Calculated properties

formula	system	method	remark	polar displacement at the film centre normalised to bulk, projected on the bulk polarisation direction [%]	magnitude of the lateral cation–anion polar displacement at the film's mid-thickness [Å]	out-of-plane cation displacement relative to the anions at the slab centre (towards the positive face) [Å]
free-standing (011) slab of polar orthorhombic (Pca21) Hf0.5Zr0.5O2 with 8 cation layers	polar along c, Hf and Zr ordered in alternate layers, positive face carrying 2 extra OH⁻ and negative face 2 extra H⁺ per 37 Å²	r2SCAN+rVV10	not checked against measurements	193	0.386	0.403
free-standing (111) slab of polar orthorhombic (Pca21) ZrO2 with 5 cation layers	polarization along c, 2 F⁻ adsorbed on the positive surface and 2 O replaced by F on the negative surface per 46 Å² cell	r2SCAN+rVV10	not checked against measurements	200	0.475	0.330
a free-standing (011) film of 8 cation layers cut from polar orthorhombic (Pca21) HfO2	polar axis c, with 3 HF taken up on each face per 37 Å² cell	r2SCAN+rVV10	not checked against measurements	68	0.204	0.075